1. rhombohedral perovskite lanthanum aluminum oxide, (Ca_La–Mg_Al) defect complex: HSE (remark: the host may rearrange around Ca_La–Mg_Al(+1); a level of Ca_La–Mg_Al may be missing) (+1/0) level relative to the valence band maximum 0.32 eV, donor ionization energy (+1/0) 5.14 eV
2. MgSr2Sb2 (No. 36), point defect H_i: DD-RSH-CAM (+1/−1) level relative to the valence band maximum 0.70 eV, (+1/−1) level's depth below the conduction band minimum 0.78 eV
3. ScInSe2 (R3m), In on Se's site, site 3a at 0 0 0.6: HSE (−1/−3) level relative to the valence band maximum 0.20 eV, (−1/−3) level's depth below the conduction band minimum 0.19 eV
4. wurtzite-stannite copper cadmium germanium selenide, point defect H_i: HSE (+1/−1) level relative to the valence band maximum 0.82 eV, (+1/−1) level's depth below the conduction band minimum 0.12 eV